Simulation summary

1. bare amorphous HfO2 substrate, surface Hf atom (bonded to 5 O, and to Br of the adsorbate; 1.7 Å below the adsorbate-free surface's top heavy atom) beside reacted HBr (split into Br (on Hf) and H (on O)), surface coverage 0.84 nm⁻²: r2SCAN on r2SCAN+rVV10 geometries (remark: one small patch, and a learned potential made the glass; other products may be lower) Bader charge of Hf (ground state) 2.58 e, Bader charge of Hf (with the core hole, counting its charge) 2.65 e
2. TiN(001)/a-HfO2/TiN(001) MIM structure, Hf atom (bonded to 1 H at 1.99 Å, 5 O at 2.07 to 2.31 Å and 1 N at 2.34 Å; bonded to the added H; 2.4 Å into the amorphous HfO2 from the electrode's outer plane) at interstitial H (1.6 Å into the amorphous HfO2 from the electrode's outer plane) in a stack: r²SCAN (remark: one small model of the interface; the stack has a lower, rebuilt form; includes a wider rearrangement of the stack; atoms move off their sites) Bader charge of Hf (ground state) 2.62 e, gain of electrons on the atom with a core hole (in the bands within about 1 eV of the Fermi level) 0.58
3. clean Mo(110) surface, Hf atom (bonded to 4 O, and to Mo of the surface) of intact adsorbed Hf(OiPr)4, surface coverage 0.65 nm⁻²: r2SCAN on r2SCAN+rVV10 geometries Bader charge of Hf (ground state) 2.15 e, Bader charge of Hf (with the core hole, counting its charge) 1.83 e, adsorbate's gain of Bader electrons with the core hole (which overstates the charge transfer) 1.16
4. hafnon (HfSiO4), F_O–V_Hf center, charge -1, atom: Hf with 7 O at 1.97 to 2.28 Å and 1 F at 2.43 Å, 2.4 Å from the defect: r²SCAN Bader charge of Hf (ground state) 2.73 e, change in the Bader charge of Hf (from the perfect crystal) -0.01 e